Within PBEsol on rescaled r²SCAN geometries, decohesion at a (111) layer of silicon atoms substituting for iridium in cubic Ir (#225) (Si areal density 3.91 nm⁻², i.e. 1 per 4 in-plane primitive cells, uncharged cell, interlayer spacing 2.22 Å at the cut) (remark: the same calculation in r2SCAN missed its lab check) is found to have a change in relaxed cleavage energy per silicon atom (energy of segregation from the crystal to the cleaved surface, negative means embrittlement) of -0.63 eV and a relative change in relaxed cleavage energy compared with the pristine crystal of -7.5 %.